Simulation summary

With HSE06 on r²SCAN+rVV10 geometries, we obtain for layered hexagonal (held flat) ZnO with Li on 25% of the cation sites and In on 25% of the cation sites (stress-free, one quasi-random Zn24Li12In12O48 cell) (remark: not checked against measurements) an E − Ewz of 53.6 meV per formula unit.
With rev-vdW-DF2, we obtain for atomic F on the Mo(111) surface (the most weakly bound atom of an adsorbed layer of 9.7 F atoms/nm² (5 per cell), with the others left on the surface, most stable site) a F height above the topmost atoms of the clean surface of 1.29 Å, a d_min(F–Mo) of 2.10 Å, a distance d_F–F to the nearest neighbouring F of the overlayer of 3.01 Å and a Bader charge of the fluorine atom of -0.66 e.
With DD-r²SCAN, we obtain for a H interstitial neighboring an O vacancy defect (H_i–Vac_O) in ordered Hf0.5Zr0.5O2 (Pc) (O site, 2 Hf + 2 Zr neighbours at a mean 2.19 Å, net moment 1 μB at charge 0 and 0 μB at charge -1, metastable form at charge 0) (remark: one charge is never the lowest (negative U); one vibration describes it poorly; such barriers missed their lab check, and real ones can be far lower) a Marcus electron-capture barrier, q = 0 of 0.00 eV.
With r²SCAN with a full core hole, we obtain for an O atom (neighbours Ga at 1.85 Å (which has 4 O), Ga at 1.87 Å (4 O), In at 2.19 Å (6 O)) in non-crystalline In-Ga oxide of metal composition In:Ga = 1:5 (defect-free quenched configuration #5, spectral broadening 1 eV, measured ZnO peak used as the energy calibration standard) (remark: not checked against measurements; a learned potential made the glass) an O K-edge XAS peak cross-section (1st of 3 peaks) of 1.18 Mb, an O K-edge XANES peak height (absolute cross section, 2nd of 3 peaks) of 1.01 Mb and a peak absorption cross section σ_peak at the oxygen K edge (3rd peak out of 3) of 0.31 Mb.
With ωB97M-V/SMD//B3LYP-D4 with no outer waters, we obtain for the aqueous equilibrium [MoO4]²⁻ + C6H6O3 ⇌ [MoO3(C6H5O3)(OH)]²⁻ (ligand, in any protonation state: maltolate) (remark: not checked against measurements, and ωB97M-V/SMD's mean absolute error on binding constants is 9.3 log units) a log10 equilibrium constant (25 °C) of -6.5 and a standard Gibbs free energy of reaction at 25 °C of 37.0 kJ/mol.
With rev-vdW-DF2, we obtain for CH2NH2 adsorbed on the (100) facet of NiAl with Al as the terminating layer a nearest surface Al distance from adsorbate C of 2.04 Å, a nearest surface Al distance from adsorbate N of 2.02 Å, a d_C–H of the adsorbed species of 1.10 Å, a d_C–N of the adsorbed species of 1.53 Å and a d_N–H of the adsorbed species of 1.03 Å.
Calculations on the aqueous cleavage of the Si-N bond of Si(SiH3)3-NHSiH3 (a cluster model of silicon-rich nitride) by acid hydrolysis with H3O⁺ (3 further explicit waters, etchant at 1 mol/L, associative path) with ωB97M-V/SMD//B3LYP-D4 (remark: this method missed its lab check; in ωB97M-V/SMD it lies below a neighboring minimum, so is no barrier from that side) yield a relative Gibbs energy of TS2 (Si-N cleavage and H transfer, 25 °C, separated reactants = 0) of 29.7 kJ/mol.
Calculations on a Ga atom (bonded to 4 O; 2.32 Å from the defect) at interstitial H (charge +1; as a hydroxyl; nearest metals Ga at 2.3 Å, Zn at 2.4 Å, Zn at 2.8 Å, Ga at 3.0 Å and Ga at 3.3 Å) in non-crystalline Ga-Zn oxide of metal composition Ga:Zn = 5:1 with HSE06 on r²SCAN geometries (remark: such values missed their lab check; a learned potential made the glass) yield a ⁷¹Ga quadrupole coupling constant (C_Q) of 27.3 MHz.
With DFT-r2SCAN, we obtain for an In atom (bonded to 6 O; 3.12 Å from the defect) at interstitial H (charge +1; as a hydroxyl; nearest metals In at 2.5 Å, In at 2.6 Å, In at 2.6 Å, In at 2.8 Å and In at 3.1 Å) in amorphous mixed oxide of indium, gallium and zinc in the atomic proportions 10:1:1 (remark: not checked against measurements; a learned potential made the glass; includes a lasting rearrangement of the glass; without the cell's charged background, about 0.2 eV higher per unit of positive charge; with the core hole its sign may differ) an initial-state indium 1s core-electron binding energy minus its mean value in the film without defects of 0.71 eV and a defect-induced initial-state shift in the In 1s binding energy of the same atom of -0.05 eV.
With DFT-PBEsol, we obtain for Ru_4/α-Al2O3(0001) (fluorinated surface, 15.3 bridging F nm⁻²) (lowest-energy geometry found, no chemical reaction with the support) (remark: the same calculation in r2SCAN+rVV10 missed its lab check) an energy gain per atom on clustering of isolated adatoms (positive if clustering is favorable) of 3.64 eV, an energy to remove one atom from the cluster as an isolated adatom of 5.55 eV, an energy per metal atom referenced to the bulk phase of the metal of 4.11 eV, a mean adsorption energy per atom relative to free atoms (positive = exothermic) of 3.66 eV and a ΔE of fission into supported clusters of size 2 and 2 of 5.60 eV.
With DFT-r2SCAN, we obtain for praseodymium-doped tetragonal Hf0.5Zr0.5O2 (space group P42/nmc) with Pr on 12.5% of its cation sites and compensating vacancies on 3.12% of its O sites (stress-free, Hf14Zr14Pr4O62 SQS supercell, one configuration) (remark: the same calculation in r2SCAN+rVV10 missed its lab check; the tetragonal cell is distorted, and is tetragonal only on average; the atoms moved further after the cell was relaxed, which leaves some stress) an average low-frequency dielectric constant at constant strain of 33.2, a lowest principal static κ at fixed strain of 24.8, a median principal value of the static relative permittivity tensor, constant strain of 35.7 and a highest principal component of the static clamped-strain permittivity of 39.0.
Calculations on an ordered monolayer of the phosphonic acid C4H11O3P (R-PO(OH)2 → RPO3H* + ½ H2, R = butyl) on unmodified titanium (0001) (surface density 4.49 molecules per nm², 1 in each cell) with optB88-vdW on rev-vdW-DF2 geometries (remark: not checked against measurements; r2SCAN+rVV10's magnetism here may be an artefact; noisy by about 0.05 eV) yield a work function of the unfunctionalized surface of 4.58 eV.
Calculations on the band of the Si-O stretch of O bonded to Hf and Si (mixed with the symmetric Hf-O stretch of O bonded to Hf and Si; the higher in wavenumber of 2 such; one mode per cell) at the reacting site after the step O-H* + O-HfI3* → (O)2HfI2* + HI (earlier: HfI4 binds at O-H and loses I as HI) on a-SiO2 surface at a coverage of 4.1 OH/nm² (1.5 nm² supercell) with rev-vdW-DF2 (remark: such values missed their lab check in r2SCAN+rVV10; one small patch, and a learned potential made the glass; the product may have lower forms) yield a band position (harmonic approximation) of 1032 cm^-1.
Calculations on the reactant complex of the gas-phase abstraction Ni(EtCp)2 + F → Ni(cyclo[C(CHCH3)CHCHCHCH])(EtCp) + HF (S = 1/2) with ωB97M-V//ωB97X-D3(BJ) (remark: not checked against measurements) yield a ΔH(298 K) relative to separated reactants of -204.0 kJ/mol.
Calculations on Ga-site Zn neighboring Ga-site Al (ZnGa–AlGa) in GaN (q = -1) with DFT-r2SCAN (remark: such values missed their lab check, which had only other elements) yield a Ga 2p ΔBE (initial state, defective minus perfect crystal, 4-atom average at 2.7 Å from the defect center) of -0.47 eV, a Ga 2p EB(defective) − EB(pristine) in the initial-state picture for an atom 3.5 Å from the defect centre of -0.27 eV, a Ga 2p EB(defective) − EB(pristine) in the initial-state picture for an atom 3.6 Å from the defect centre of -0.47 eV and a Ga 2p EB(defective) − EB(pristine) in the initial-state picture for an atom 4.2 Å from the defect centre of -0.25 eV.
With binary-encounter-Bethe (BEB) theory on Hartree-Fock orbitals with an ωB97M-V threshold, we obtain for gaseous Pd(OH)(hfac) (name: (hexafluoroacetylacetonato)(hydroxo)palladium) (remark: not checked against measurements) a 70 eV total electron ionisation (EI) cross-section of 19.5 Å², a 100 eV total electron ionisation (EI) cross-section of 20.9 Å², a 200 eV total electron ionisation (EI) cross-section of 19.0 Å², a 500 eV total electron ionisation (EI) cross-section of 12.5 Å² and a 1000 eV total electron ionisation (EI) cross-section of 7.91 Å².
With r²SCAN+rVV10, we obtain for a surface Hf atom (bonded to 6 O, and to O of the adsorbate; 2.0 Å below the adsorbate-free surface's top heavy atom) beside intact adsorbed Mo(CO)6 on hydroxylated monoclinic (-111) HfO2 with surface densities of 2.3 × 10¹⁴ cm⁻² terminal OH, 2.3 × 10¹⁴ cm⁻² bridging OH and 2.3 × 10¹⁴ cm⁻² H2O (θ = 0.76 nm⁻²) a min. Hf-O bond distance of 2.00 Å, a maximum Hf–O bond length of 2.20 Å and a d(Hf–O_ads) of 2.58 Å.
With DFT-HSE06, we obtain for Y-site Hf neighboring Y-site Al (HfY–AlY) in cubic Y2O3 (ground-state configuration in each charge state) (remark: not checked against measurements) a ΔE_form at ε_vol = -1.5% (hydrostatic), q = -1, EF at VBM of -16 meV, a ΔE_form at ε_vol = +1.5% (hydrostatic), q = -1, EF at VBM of 2 meV, a ΔEf at -2% biaxial strain in the (001) plane, lowest-energy defect orientation, q = -1, EF = E_VBM of -146 meV, a ΔEf at +2% biaxial strain in the (001) plane, lowest-energy defect orientation, q = -1, EF = E_VBM of -157 meV, a change in defect formation energy at -1% strain under uniaxial stress along [110] for charge state -1, most favorable orientation, Fermi level at the VBM of -81 meV and a change in defect formation energy at +1% strain under uniaxial stress along [110] for charge state -1, most favorable orientation, Fermi level at the VBM of -55 meV.
With harmonic transition-state theory on optB88-vdW//rev-vdW-DF2, we obtain for the reaction AlH3(N(CH3)3)* → AlH2(N(CH3)3)* + H* on Al/Co-terminated CoAl(110) precovered with 6.6 Cl per nm² (0.91 nm² surface supercell) (remark: the same calculation in rev-vdW-DF2 missed its lab check on clean surfaces' barriers; the layer rearranges into a higher form than its reference, and a lower one may exist; may be too fast, as any rise to the separated fragments isn't counted) a log10 of the forward rate coefficient in s⁻¹ at 200 °C of 11.6, a log10 of the forward rate coefficient in s⁻¹ at 300 °C of 11.9, a log10 of the forward rate coefficient in s⁻¹ at 400 °C of 12.1 and a decadic logarithm of the reactive sticking coefficient at 300 °C in the absence of blocking by the layer of 0.0.
Calculations on a near-interface Si dangling bond with three N back-bonds at Si3N4 on both polar faces of Al0.25Ga0.75N (5.1 Å into the amorphous Si3N4 from interface 2, the N face, (000-1), of Al0.25Ga0.75N against Si3N4, total charge 0, reaction: Si• + NH3 → Si-NH2 + H) with LC-ωPBE (remark: one path at one site in one model; the bonds that change differ from those named; an end point may not be fully relaxed; not checked against measurements) yield an apparent activation energy relative to the separated neutral dangling bond and gas-phase NH3 of 1.05 eV and an energy of the reaction-path end point relative to the neutral dangling bond and NH3 at infinite separation of 0.63 eV.
Calculations on a surface Al atom (bonded to 3 N, and to Cl of the adsorbate; 1.9 Å below the adsorbate-free surface's top heavy atom) beside reacted SiH2Cl2 (split into ClH2Si (on Al and F) and Cl (on Al)) on (0001) surface of AlN with three fluorine atoms for every four outermost aluminum atoms (θ = 1.00 nm⁻²) with HSE06 ΔSCF on r²SCAN+rVV10 geometries (remark: its lab check passed, but had no case like this; the slab has an unscreened polarization field; the slab's own field lowers the top's lines by roughly 0.55 eV against the substrate's; its calibration, in a metal, may not carry over; other products may be lower) yield an Al 2p3/2 core ionization energy (relative to the vacuum level of the surface with no adsorbate, calibrated using one experimental peak) of 80.57 eV.
With PBEsol on rescaled r²SCAN geometries, we obtain for a free-standing 0.71 nm thick (001) film of Ru2Al3 (I4/mmm) (5 atomic layers, both faces Al-terminated and cut 1.26 Å above the next Ru layer) an electronic density of states at the Fermi energy, N(EF) of 0.180 states/(eV atom).
With ωB97X-D3(BJ), we obtain for the gas-phase ligand exchange SiH2(CH3)(N(CH3)2) + AlH3 → SiH3N(CH3)2 + AlH2(CH3) a first reactant's reacting Si–C bond length of 1.87 Å, a MBO(Si–C) for the reacting bond in the first reactant of 1.10, a Hirshfeld charge of Si in the first reactant of 0.36 e, an Al–H bond length (reacting bond, second reactant) of 1.59 Å, a Mayer bond order of the reacting Al-H bond in the second reactant of 0.95 and a Hirshfeld partial charge on the Al atom of the second reactant of 0.49 e.
Calculations on the protonolysis reaction AlH(CH3)2(g) + CH3SH(g) → AlH(CH3S)(CH3)(g) + CH4(g) with PW6B95-D3(BJ)//ωB97X-D3(BJ) yield a molar reaction enthalpy ΔrH at T = 298 K of -117.7 kJ/mol.